Simulation summary

r2SCAN+rVV10 predicts that the Nb(110)/Ta-terminated Ta₂N(0001) (ε-Fe2N structure) interface has a work of separation of 5.52 J/m², a work of adhesion (at most twice the metal's surface energy) of 4.96 J/m², a contact angle of 0 degrees and a spacing of 2.35 Å. r2SCAN+rVV10 predicts that YF₃(010) with a SrMg(100) overlayer (remark: this method failed a lab check: work of separation) has a work of separation of 0.493 J/m². r2SCAN+rVV10 predicts that Mg₄Nb₂O₉(0001) with a Bi₂Te₃(0001) overlayer has a work of separation of 0.344 J/m², a shortest distance across of 3.15 Å and an interface dipole of -0.0792 eV. r2SCAN+rVV10 predicts that Cr₂O₃(101̄1) with a Li₃N(101̄0) overlayer has a work of separation of 2.24 J/m², a shortest distance across of 1.76 Å and an interface dipole of -2.87 eV. r2SCAN+rVV10 predicts that La₂O₂Te(101) with a BaCu₂Se₂(101) overlayer has a work of separation of 0.960 J/m², a shortest distance across of 2.56 Å and an interface dipole of 2.29 eV. r2SCAN+rVV10 gives Ibam Ba2ZnSb2(010) on F-43m AlSb(110) a work of separation of 0.526 J/m², a shortest distance across of 2.84 Å and an interface dipole of -1.78 eV. r2SCAN+rVV10 predicts that CuAlS₂(110) with a SrMg₂Bi₂(0001) overlayer, coincidence cell 2 has a work of separation of 0.599 J/m², a shortest distance across of 2.40 Å and an interface dipole of -1.30 eV. r2SCAN+rVV10 predicts that RuAs₂(010) with an AlP(110) overlayer has a work of separation of 1.75 J/m², a shortest distance across of 2.48 Å and an interface dipole of 0.211 eV. r2SCAN+rVV10 gives Fm-3m Rh(110) on I-42d CuBS2(110) (remark: this method failed a lab check: work of separation) a work of separation of 2.16 J/m². r2SCAN+rVV10 gives Ti₄O₅(100) with an Au(111) overlayer, coincidence cell 2 a work of separation of 2.34 J/m², a shortest distance across of 2.57 Å and a contact potential of 2.44 eV. r2SCAN+rVV10 gives monoclinic Ga₂O₃(100) with a BaGeO₃(001) overlayer a work of separation of 1.03 J/m², a shortest distance across of 1.96 Å and an interface dipole of -1.62 eV. r2SCAN+rVV10 predicts that P42/mnm TiO2(110) on F-43m NbFeSb(110) has a work of separation of 1.27 J/m², a shortest distance across of 1.93 Å and an interface dipole of 0.816 eV. r2SCAN+rVV10 predicts that AlSb(110) with a MoB₂(011̄2) overlayer (remark: this method failed a lab check: work of separation) has a work of separation of 2.07 J/m². r2SCAN+rVV10 predicts that AuI(001) with an AlSb(110) overlayer, coincidence cell 2 has a work of separation of 0.201 J/m², a shortest distance across of 3.85 Å and an interface dipole of 0.215 eV. r2SCAN+rVV10 predicts that BaCeO₃(001) with a CsBr(110) overlayer has a work of separation of 0.709 J/m², a shortest distance across of 3.07 Å and an interface dipole of -0.699 eV. r2SCAN+rVV10 predicts that HfB₂(0001) with a TiAl₃(001) overlayer, coincidence cell 3 has a work of separation of 5.40 J/m², a shortest distance across of 2.25 Å and a contact potential of -1.85 eV. r2SCAN+rVV10 gives AlTaO₄(001) with a NiF₂(101) overlayer, coincidence cell 3 a work of separation of 2.40 J/m², a shortest distance across of 1.87 Å and an interface dipole of -0.334 eV. r2SCAN+rVV10 gives P-3m1 SrZn2As2(0001) on F-43m ZnS(110) a work of separation of 0.639 J/m², a shortest distance across of 2.35 Å and an interface dipole of -0.498 eV. r2SCAN+rVV10 gives TiPtGe(110) with a Ca₂Si(011) overlayer a work of separation of 2.23 J/m², a shortest distance across of 2.52 Å and an interface dipole of -2.01 eV. r2SCAN+rVV10 predicts that GaAs(111)A with a SrAgP(101̄0) overlayer, coincidence cell 3 has a work of separation of 0.998 J/m², a shortest distance across of 2.37 Å and an interface dipole of -0.957 eV. r2SCAN+rVV10 gives Fm-3m HfO2(111) on Fm-3m CaSe(100) a work of separation of 0.687 J/m², a shortest distance across of 2.25 Å and an interface dipole of 0.379 eV. r2SCAN+rVV10 predicts that Co₂Al₉(001) with a SrAg₅(101̄0) overlayer has a work of separation of 1.99 J/m², a shortest distance across of 2.49 Å and a contact potential of -0.173 eV. r2SCAN+rVV10 predicts that AlP(110) with a ScVO₄(101) overlayer has a work of separation of 1.02 J/m², a shortest distance across of 1.85 Å and an interface dipole of -1.58 eV. r2SCAN+rVV10 gives Si₃Ge(112) [diamond structure (110)] with a Cu₂SnS₃(010) overlayer a work of separation of 2.21 J/m², a shortest distance across of 2.23 Å and an interface dipole of 0.240 eV. r2SCAN+rVV10 gives hexagonal La(0001) with a NiSi₂(111) overlayer a work of separation of 3.21 J/m², a shortest distance across of 2.97 Å and a contact potential of 1.22 eV. r2SCAN+rVV10 gives GaSb(110) with a La₂Hf₂O₇(110) overlayer a work of separation of 0.434 J/m², a shortest distance across of 1.90 Å and an interface dipole of -1.11 eV. r2SCAN+rVV10 gives SnO₂(100) with a Ca₂SnO₄(101) overlayer, coincidence cell 2 a work of separation of 1.39 J/m², a shortest distance across of 2.07 Å and an interface dipole of -2.08 eV. r2SCAN+rVV10 gives Bi₂Te₂Se(0001) with an InTe(111) overlayer, coincidence cell 2 (remark: this method failed a lab check: work of separation) a work of separation of 0.313 J/m². r2SCAN+rVV10 predicts that R-3m NaErS2(10-14) on P-4m2 Ga2AsP(100) [zincblende (110)], fit 2 has a work of separation of 0.748 J/m², a shortest distance across of 2.48 Å and an interface dipole of -1.54 eV. r2SCAN+rVV10 predicts that TiN(001) on LiF(001) (rock salt structure) (remark: this method failed a lab check: a work of adhesion's change between two substrates) has a work of separation of 0.440 J/m², a work of adhesion (at most twice the metal's surface energy) of 0.443 J/m² and a contact angle of 139 degrees. r2SCAN+rVV10 predicts that BP(110) with a Si(110) overlayer has a work of separation of 2.73 J/m², a shortest distance across of 1.99 Å and an interface dipole of -0.475 eV. r2SCAN+rVV10 gives Au(111) with a CaTi₂O₄(001) overlayer a work of separation of 2.04 J/m², a shortest distance across of 2.87 Å and a contact potential of -2.59 eV.